DFT results

## alpha-tantalum hemicarbide
DFT (PBEsol) results
bulk resistivity at room temperature: 14.8 μΩ·cm
measured: resistivity 49 μΩ cm (293 K)

## Bi₂Pd (Fm3̄m, no. 225)
DFT (PBEsol) results
bulk resistivity at room temperature: 9.8 μΩ·cm

## lutetium monogermanide (Cmcm, no. 63)
DFT (PBEsol) results
bulk resistivity at room temperature: 21.7 μΩ·cm

## ε-dititanium nitride (P4₂/mnm, no. 136)
DFT (r2SCAN) results
bulk resistivity at room temperature: 23.1 μΩ·cm

## Pt₂Ta (Immm, no. 71)
DFT (r2SCAN) results
bulk resistivity at room temperature: 13.7 μΩ·cm

## CaCu2Si2 (I4/mmm)
DFT (PBEsol) results
bulk resistivity at room temperature: 8.4 μΩ·cm

## Au3Cd (Pm-3m)
DFT (r2SCAN) results
bulk resistivity at room temperature: 6.3 μΩ·cm

## ScBC (P6₃/mmc, no. 194)
DFT (r2SCAN) results
bulk resistivity at room temperature: 6.5 μΩ·cm

## ThLaP₂ (R3̄m, no. 166)
DFT (r2SCAN) results
bulk resistivity at room temperature: 16.7 μΩ·cm

## CuYSi (P6̄m2, no. 187)
DFT (r2SCAN) results
bulk resistivity at room temperature: 24.5 μΩ·cm

## GaZnNi₃Ge (P6̄m2, no. 187)
DFT (PBEsol) results
bulk resistivity at room temperature: 9.3 μΩ·cm

## InHgNi₃S₂ (R3̄m, no. 166)
DFT (PBEsol) results
bulk resistivity at room temperature: 19.8 μΩ·cm

## Pt3CdGa2 (P6/mmm)
DFT (r2SCAN) results
bulk resistivity at room temperature: 10.3 μΩ·cm

## Al₂YC₂ (P3̄m1, no. 164)
DFT (PBEsol) results
bulk resistivity at room temperature: 12.1 μΩ·cm

## Sc₂NCl₂ (P3̄m1, no. 164)
DFT (r2SCAN) results
bulk resistivity at room temperature: 40.2 μΩ·cm

## La₅NS₄ (R3̄m, no. 166)
DFT (r2SCAN) results
bulk resistivity at room temperature: 28.3 μΩ·cm

## PtBaN (P4₂/mmc, no. 131)
DFT (r2SCAN) results
bulk resistivity at room temperature: 6.2 μΩ·cm

## ZnAuNi (P4mm, no. 99)
DFT (r2SCAN) results
bulk resistivity at room temperature: 7.7 μΩ·cm

## NbMoN (P4/nmm)
DFT (r2SCAN) results
bulk resistivity at room temperature: 13.7 μΩ·cm

## beta1-InMg₃
DFT (r2SCAN) results
bulk resistivity at room temperature: 10.5 μΩ·cm

## rock-salt niobium carbide
DFT (PBEsol) results
bulk resistivity at room temperature: 17.6 μΩ·cm
measured: resistivity 35 μΩ cm (298 K)

## Ta₂ZrC₂ (R3̄m, no. 166)
DFT (PBEsol) results
bulk resistivity at room temperature: 14.5 μΩ·cm

## La3RhIn5 (P-62m)
DFT (PBEsol) results
bulk resistivity at room temperature: 84.3 μΩ·cm

## HgMgLi₂ (Fm3̄m, no. 225)
DFT (r2SCAN) results
bulk resistivity at room temperature: 10.4 μΩ·cm

## Zr₂BS MAX phase
DFT (PBEsol) results
bulk resistivity at room temperature: 31.7 μΩ·cm

## Ta2AuN (P-6m2)
DFT (PBEsol) results
bulk resistivity at room temperature: 28.1 μΩ·cm

## TiAsTe (Immm, no. 71)
DFT (r2SCAN) results
bulk resistivity at room temperature: 51.5 μΩ·cm

## CuZr₂Sb₃ (P4̄m2, no. 115)
DFT (r2SCAN) results
bulk resistivity at room temperature: 40.6 μΩ·cm

## CaTaB4 (P6/mmm)
DFT (r2SCAN) results
bulk resistivity at room temperature: 18.5 μΩ·cm

## InZr₂C MAX phase
DFT (r2SCAN) results
bulk resistivity at room temperature: 15.6 μΩ·cm

## antiperovskite Lu3InN (Pm-3m)
DFT (PBEsol) results
bulk resistivity at room temperature: 21.1 μΩ·cm

## BiHgK (F4̄3m, no. 216)
DFT (PBEsol) results
bulk resistivity at room temperature: 56.5 μΩ·cm